Hg2Te (P-3m1, #164) by r2SCAN -> net magnetization 0.00 μ_B/atom
Li2Mg4Si2Te (P-3m1, #164) by HSE06+D3 -> average volume per atom 20.4 Å3/atom
PdIn (P6/mmm, #191) by r²SCAN+rVV10 -> net magnetization 0.00 μ_B/atom
LiIn2PTe2 (I-4m2, #119) by r²SCAN+rVV10 -> average volume per atom 29.8 Å3/atom
BaBe2P2 (I4/mmm, #139) by r2SCAN -> net magnetization 0.00 μ_B/atom
cubic strontium germanate(310) surface by r2SCAN -> E_surf 1.24 J m-2
KTe2 (Imm2, #44) by r2SCAN -> minimum plasma frequency over polarization directions 0.66 eV, median-to-maximum ratio of the plasma frequencies along the three principal axes 0.86, solar absorptance of a flat surface 47 %, visible light transmission (VLT) at 10 nm film thickness 52 %, LSPR quality factor −ε′/ε″ (λ = 633 nm) 1.50, reflectance R at λ = 633 nm 58 %
Fe4O5 (Cmcm, #63) by r²SCAN+U -> theoretical E_P at the smallest direct gap 0.00 eV, theoretical offset of the absorption edge above E_g 0.11 eV, birefringence at 589 nm 0.706, n at 589 nm 2.44